Calculated properties

formula  space group  case  functional  remark  result  expt.
ZrSeTe  -  freestanding sheet  WC  doubtful  electron work function 4.87 eV  -
beta-magnesium arsenide  P3̄m1  -  DFT-PBEsol  -  heat of formation -0.61 eV/atom  Mg3As2 (phase not stated): formation enthalpy -440 kJ/mol (298 K, Knudsen effusion mass spectrometry)
strontium digallide  P6/mmm  [11̄00] axis strained uniaxially by +1.6%  PET-OMAD-S (machine-learned potential)  without LO-TO splitting  highest-frequency Γ mode without LO–TO splitting 219 cm^-1  -
NiMn intermetallic  P4/mmm  using the PtMn cell parameters  DFT-PBE  -  density of electronic states g(E) within roughly 0.4 eV on either side of the Fermi level 0.847 states/eV per atom; largest local magnetic moment (spin contribution) 3.591 Bohr magnetons  -